Calculated properties

* the gas-phase abstraction Ir(Me-amd)(CO)2 + NH2 → Ir(CH3NC(CH2)NCH3)(CO)2 + NH3, Me-amd: N,N'-dimethylacetamidinate: ωB97M-V//ωB97X-D3(BJ) Eckart tunnelling factor κ at 100 °C for the highest TS 9.2, Eckart tunnelling factor κ at 200 °C for the highest TS 3.9, Eckart tunnelling factor κ at 300 °C for the highest TS 2.5, Eckart tunnelling factor κ at 400 °C for the highest TS 1.9
* ligand-exchange pathway from HfHF$_{3}$ + SiH$_{4}$ to HfH$_{2}$F$_{2}$ + SiH$_{3}$F in the gas phase: ωB97M-V//ωB97X-D3(BJ) Eckart tunnelling factor κ at 100 °C for the highest TS 1, Eckart tunnelling factor κ at 200 °C for the highest TS 1, Eckart tunnelling factor κ at 300 °C for the highest TS 1, Eckart tunnelling factor κ at 400 °C for the highest TS 1
* ligand-exchange pathway from Pt(CH$_{2}$CHCH$_{2}$)$_{2}$ + Si$_{2}$H$_{6}$ to PtH(CH$_{2}$CHCH$_{2}$) + CH$_{2}$CHCH$_{2}$SiH$_{2}$SiH$_{3}$ in the gas phase: ωB97M-V//ωB97X-D3(BJ) Eckart tunnelling factor κ at 100 °C for the highest TS 1, Eckart tunnelling factor κ at 200 °C for the highest TS 1, Eckart tunnelling factor κ at 300 °C for the highest TS 1, Eckart tunnelling factor κ at 400 °C for the highest TS 1
* the gas-phase protolysis GaHF2 + H2 → GaH2F + HF: ωB97M-V//ωB97X-D3(BJ) Eckart tunnelling factor κ at 100 °C for the highest TS 2.2, Eckart tunnelling factor κ at 200 °C for the highest TS 1.6, Eckart tunnelling factor κ at 300 °C for the highest TS 1.4, Eckart tunnelling factor κ at 400 °C for the highest TS 1.3